Computed values

Task: estimate the HSE06 result for gallium-site iron adjacent to gallium-site germanium in wurtzite gallium nitride (charge 0, spin 2, about C1 symmetry, nucleus: Ga with 4 N at 1.90 to 2.00 Å, 3.17 Å from the atom with the most spin) (remark: the isotropic part lacks core polarization).
Answer: Fermi contact term for ⁶⁹Ga 8.01 MHz and ⁶⁹Ga anisotropic hyperfine parameter b (A∥ = a + 2b) 0.55 MHz

Q: What does HSE06 give for tellurium-site selenium in alpha-arsenic telluride [C2/m] (Wyckoff position 4i, 3-fold coordinated by As, average bond length 2.80 Å) (remark: a further charge may be stable; this method missed its lab check)?
A: The sole stable charge state is 0.00 e.

Q: What does r²SCAN+rVV10 give for the etch step (*N)2(*NH)SiH + HF(g) + HF(g) → (*N)2(*NH)SiF + HF(g) + H2(g) (HF replacing H, with a second HF as the proton's relay) on β-Si$_3$N$_4$(0001) with surface Si-H and NH densities of 6.0 and 6.0 nm⁻² (A$_{cell}$ = 1.50 nm²) (remark: this method missed its lab check on barriers)?
A: The activation energy from the adsorbed state is 1.61 eV, the transition state energy E$_{TS}$ referenced to the free reactants is 0.56 eV and the energy barrier for the back reaction from the adsorbed product complex is 2.64 eV.

Task: estimate the one-shot HSE06 on r²SCAN+rVV10 orbitals and geometries result for a free-standing (101) film of 6 cation layers cut from tetragonal (P42/nmc) ZrO2 (indexed on a 3.6 × 3.6 × 5.2 Å cell, with 2 H2O taken up on each face, doped with 2 Al for Zr and 1 O vacancy per 45 Å² cell, dopants in the second cation layer) (remark: not checked against measurements; includes a lasting rearrangement of the host).
Answer: energy of solution with corundum consumed and monoclinic ZrO$_2$ released 0.793 eV per Al